compound & symmetry & case & theory & remark & net magnetization [μ_B/atom] \\
\hline
MnAuO$_3$ & P2$_1$/m, No. 11 & (100) surface, t$_{film}$ = 13.3 Å & r2SCAN+rVV10 & not the ground state & 0.67 \\
Ni$_5$Ag$_3$ & Fmmm, No. 69 & - & DFT-r2SCAN & - & 0.35 \\
Sc$_3$Ir$_2$Co & P$\bar{3}$m1, No. 164 & (10$\bar{1}$0) surface, t$_{film}$ = 11.6 Å & DFT-HSE06 & - & 0.19 \\
MnW$_3$B$_8$ & Pm, No. 6 & - & DFT-r2SCAN & - & 0.25 \\
MnNi$_3$ & I4/mmm, No. 139 & (100) surface, t$_{film}$ = 5.2 Å & BEEF-vdW & not the ground state & 1.38 \\
Mg$_2$NiBr$_6$ & C2/m, No. 12 & - & rVV10 & - & 0.22 \\
Rh$_5$Co & P$\bar{3}$m1, No. 164 & (10$\bar{1}$0) surface, t$_{film}$ = 6.9 Å & DFT-HSE06 & - & 1.48 \\
Ti$_6$MnP$_2$ & P$\bar{6}$2m, No. 189 & (10$\bar{1}$0) surface, t$_{film}$ = 5.9 Å & DFT-HSE06 & - & 0.49 \\
RuAl$_8$ & - & (100)-oriented film, ~13 Å slab cut parallel to {110} of the cubic parent structure, with Ti occupying the outermost Al sites & DFT-HSE06 & - & 0.28 \\
1T-Li$_2$NiO$_2$ & - & (0001) surface, t$_{film}$ = 4.9 Å & DFT-HSE06 & - & 0.40 \\
Sc$_2$CoIn & P4/mmm, No. 123 & (110) surface, t$_{film}$ = 4.5 Å & DFT-PBEsol & - & 0.00 \\
VCo$_4$Al$_5$ & P4/mmm, No. 123 & (101) surface, t$_{film}$ = 5.5 Å & DFT-r2SCAN & - & 0.44 \\
CoNiSi & Pnma, No. 62 & (110) surface, t$_{film}$ = 4.4 Å & DFT-HSE06 & - & 0.56 \\
FePt$_3$Ni$_4$ & Immm, No. 71 & - & mBEEF & - & 0.97 \\
FeIr$_4$Zn & P4/mmm, No. 123 & (110) surface, t$_{film}$ = 7.6 Å & DFT-r2SCAN & not the ground state & 0.60 \\
Sc5IrIn4 & P4/mmm & (110) surface, 8.9 Å film & DFT-PBEsol & doubtful: a missing or small moment may come from starting with too little spin, or none & 0.01 \\
Co2AlSi & P4/mmm & (110) surface, 3.8 Å film & DFT-r2SCAN & doubtful & 0.55 \\
CrRuIrGa & F$\bar{4}$3m, No. 216 & (110) surface, t$_{film}$ = 8.4 Å & BEEF-vdW & not the ground state & 0.52 \\
Mn$_5$B$_2$Ga & I4/mcm, No. 140 & - & DFT-PBEsol & - & 0.88 \\
La$_3$GeN & - & (100)-oriented film, ~10 Å thick, indexed on the ordered crystal's axes, outermost La replaced by Gd & HSE12s & - & 1.09 \\
Al$_2$V$_2$O$_7$ & C2/c, No. 15 & (001) surface, t$_{film}$ = 4.8 Å & LDA+U & - & 0.18 \\
Fe$_5$Co$_6$Ge & Immm, No. 71 & - & DFT-r2SCAN & - & 2.13 \\
CrPd3Au & C2/c & (001) surface, 6.8 Å film & DFT-HSE06 & not the ground state & 0.82 \\
Fe$_5$Al$_4$Si & P4/mmm, No. 123 & (110) surface, t$_{film}$ = 8.0 Å & vdW-DF2 & - & 0.47 \\